First-principles data

We ran DFT-PBEsol on the (11-20) surface of RbTmO2 (space group R-3m) (3.4 Å film) and found that its γ_surf is 0.74 J m⁻². We ran PBEsol+SOC on the (010) surface of GdSi (space group Pnma) (5.8 Å film) and found that its γ_surf is 1.30 J m⁻². We ran DFT-r2SCAN on tetragonal BLaNNi (1 0 0) (space group P4/nmm) (3.7 Å thick layer) and found that its γ_surf is 1.56 J m⁻². We ran HISS on orthorhombic ClGdO3Se (0 1 0) (space group Pnma) (7.0 Å thick layer) (remark: doubtful: it includes the strain energy of another functional's geometry) and found that its γ_surf is 0.40 J m⁻². When the (100) surface of InAlS2 (space group C2) (10.0 Å film) is calculated with optB88-vdW (remark: doubtful: it includes the strain energy of another functional's geometry), the γ_surf is 0.27 J m⁻². We ran DFT-PBEsol on monoclinic Hg2SeTe2Zn (0 1 0) (space group Cm) (6.6 Å thick layer) and found that its γ_surf is 0.24 J m⁻². When orthorhombic In5P2Sb3 (0 1 0) (space group Immm) (5.8 Å thick layer) is calculated with DFT-PBEsol, the γ_surf is 0.36 J m⁻². We ran PET-OMAD-S (machine-learned potential) on monoclinic Rh4Sr3Zn2 (1 1 0) (space group C2/m) (8.0 Å thick layer) and found that its γ_surf is 1.08 J m⁻². We ran DFT-r2SCAN on tetragonal O4VYb (1 0 0) (space group I4_1/amd) (3.5 Å thick layer) (remark: doubtful: the reference from which the result counts may be unsound) and found that its γ_surf is 0.67 J m⁻². When monoclinic Ag4Pt7 (0 0 1) (space group C2/m) (20.1 Å thick layer) is calculated with SG4 (remark: doubtful: it includes the strain energy of another functional's geometry), the γ_surf is 1.88 J m⁻². When tetragonal BaGeIr (1 0 0) (space group P4/nmm) (4.2 Å thick layer) is calculated with DFT-HSE06 (remark: doubtful: it includes the strain energy of another functional's geometry), the γ_surf is 0.85 J m⁻². When tetragonal CuNiTe (0 0 1) (space group P4/nmm) (17.3 Å thick layer) is calculated with DFT-PBEsol, the γ_surf is 0.54 J m⁻². We ran PET-OMat-S (machine-learned potential) on tetragonal Au4Fe (0 0 1) (space group I4/mmm) (9.9 Å thick layer) and found that its γ_surf is 0.81 J m⁻². We ran MS-PBEl on the (001) surface of Ba2GeO4 (space group I4/mmm) (19.4 Å film) (remark: doubtful: it includes the strain energy of another functional's geometry) and found that its γ_surf is 0.21 J m⁻². When the (101) surface of Ti4WGe3 (space group I4/mcm) (9.0 Å film) is calculated with DFT-PBEsol, the γ_surf is 2.12 J m⁻². We ran MACE-MPA-0 (machine-learned potential) on the (100) surface of Ta5Ru (space group C2/m) (4.8 Å film) and found that its γ_surf is 2.90 J m⁻².